Calculated properties

Calculations on an H atom (neighbours Ga at 1.59 Å (which has 3 O), Zn at 1.84 Å (4 O); nearest O at 2.50 and 2.75 Å) at an O vacancy holding one H (charge 0; as H on metal; the missing O was bonded to 1 In, 1 Ga and 1 Zn; nearest metals Ga at 1.8 Å, Zn at 2.1 Å, In at 2.5 Å, Zn at 2.7 Å and Zn at 3.2 Å) in amorphous InGaZnO4 with r2SCAN (remark: a learned potential made the glass; it may ionize in a larger cell; this form is never the stable one in HSE06) yield a s-channel spin population in the atom's projector augmented-wave sphere of 0.004 electrons.
With r2SCAN, we obtain for a Ga atom (neighbours O at 1.81, 1.88, 1.90 and 1.91 Å; H at 2.17 Å; nearest metal Ga at 2.90 Å; 2.17 Å from the defect) at interstitial H (charge 0; as H on metal; nearest metals Ga at 2.1 Å, Ga at 2.2 Å, Ga at 2.9 Å, Ga at 2.9 Å and In at 3.1 Å) in indium gallium oxide (amorphous, 1 In per 5 Ga) (remark: a learned potential made the glass; the structure isn't a minimum in HSE06; this form is never the stable one in HSE06) a s-channel spin population in the atom's projector augmented-wave sphere of -0.005 electrons, a spin-up minus spin-down p occupancy of the atom's PAW sphere of -0.003 electrons and a d-orbital spin population in the atom's PAW sphere of 0.009 electrons.
Calculations on a Zn atom (neighbours O at 1.90, 1.95 and 2.04 Å; H at 1.79 Å; nearest metal Zn at 2.80 Å; 1.79 Å from the defect) at interstitial H (charge 0; as H on metal; nearest metals Zn at 1.7 Å, Zn at 1.8 Å, Zn at 2.1 Å, Ga at 3.3 Å and Ga at 3.5 Å) in gallium zinc oxide (amorphous, 2 Ga per 1 Zn) with LAK on r2SCAN geometries (remark: a learned potential made the glass; this form is never the stable one in HSE06) yield a s-channel spin population in the atom's projector augmented-wave sphere of -0.005 electrons, a spin-up minus spin-down p occupancy of the atom's PAW sphere of 0.004 electrons and a d-orbital spin population in the atom's PAW sphere of 0.031 electrons.
With r2SCAN, we obtain for a Ga atom (neighbours O at 1.83, 1.85 and 1.89 Å; H at 1.60 Å; nearest metal Ga at 3.17 Å; 1.6 Å from the defect) at an O vacancy holding one H (charge 0; as H on metal; the missing O was bonded to 1 In, 2 Ga and 1 Zn; nearest metals Ga at 1.7 Å, In at 1.8 Å, Ga at 2.1 Å, Zn at 2.6 Å and Zn at 3.6 Å) in amorphous In-Ga-Zn oxide (In:Ga:Zn = 1:2:1) (remark: a learned potential made the glass; this form is never the stable one in HSE06) a s-channel spin population in the atom's projector augmented-wave sphere of 0.025 electrons, a spin-up minus spin-down p occupancy of the atom's PAW sphere of 0.038 electrons and a d-orbital spin population in the atom's PAW sphere of 0.005 electrons.
Calculations on a Zn atom (neighbours O at 1.97, 1.97, 1.98 and 2.03 Å; nearest metal Ga at 2.91 Å; 4.94 Å from the defect) at an O vacancy (charge +1; the missing O was bonded to 1 In, 1 Ga and 1 Zn; nearest metals Ga at 1.8 Å, Zn at 1.9 Å, In at 2.4 Å, Zn at 3.3 Å and Zn at 3.4 Å) in amorphous In-Ga-Zn-O (In:Ga:Zn = 2:1:2) with LAK on r2SCAN geometries (remark: a learned potential made the glass; this form is never the stable one in HSE06) yield a s-channel spin population in the atom's projector augmented-wave sphere of 0.004 electrons, a spin-up minus spin-down p occupancy of the atom's PAW sphere of 0.003 electrons and a d-orbital spin population in the atom's PAW sphere of 0.003 electrons.
Calculations on a Ga atom (neighbours O at 1.80, 1.90 and 1.91 Å; H at 1.92 Å; nearest metal Ga at 2.77 Å; 1.62 Å from the defect) with the most spin in its sphere at an O vacancy holding one H (charge 0; as H on metal; the missing O was bonded to 4 Ga; nearest metals Ga at 1.6 Å, Ga at 2.0 Å, Ga at 2.2 Å, Ga at 2.2 Å and Ga at 3.3 Å) in amorphous Ga2O3 with r2SCAN (remark: a learned potential made the glass; it may ionize in a larger cell; this form is never the stable one in HSE06) yield a s-channel spin population in the atom's projector augmented-wave sphere of 0.099 electrons, a spin-up minus spin-down p occupancy of the atom's PAW sphere of 0.086 electrons and a d-orbital spin population in the atom's PAW sphere of 0.006 electrons.
Calculations on an In atom (neighbours O at 2.13, 2.18, 2.19, 2.20 and 2.60 Å; nearest metal Zn at 3.06 Å; 2.04 Å from the defect) with the most spin in its sphere at an O vacancy holding one H (charge 0; as H on metal; the missing O was bonded to 2 In, 1 Ga and 1 Zn; nearest metals In at 2.0 Å, In at 2.0 Å, In at 2.6 Å, In at 3.3 Å and Ga at 3.5 Å) in amorphous In-Ga-Zn-O (In:Ga:Zn = 5:1:3) with r2SCAN (remark: a learned potential made the glass; the structure isn't a minimum in HSE06; it may ionize in a larger cell; this form is never the stable one in HSE06) yield a s-channel spin population in the atom's projector augmented-wave sphere of 0.090 electrons, a spin-up minus spin-down p occupancy of the atom's PAW sphere of 0.043 electrons and a d-orbital spin population in the atom's PAW sphere of 0.006 electrons.
With HSE06 on r2SCAN geometries, we obtain for an O atom (neighbours Ga at 1.85 Å (which has 4 O), Zn at 1.89 Å (4 O), Zn at 1.93 Å (3 O); 3.22 Å from the defect) at an O vacancy holding one H (charge 0; as H on metal; the missing O was bonded to 1 Ga and 3 Zn; nearest metals Ga at 1.8 Å, Zn at 2.1 Å, Zn at 2.2 Å, Zn at 3.0 Å and Ga at 3.3 Å) in gallium zinc oxide (amorphous, 1 Ga per 2 Zn) (remark: a learned potential made the glass; this form is never the stable one in HSE06) a s-channel spin population in the atom's projector augmented-wave sphere of 0.007 electrons and a spin-up minus spin-down p occupancy of the atom's PAW sphere of 0.044 electrons.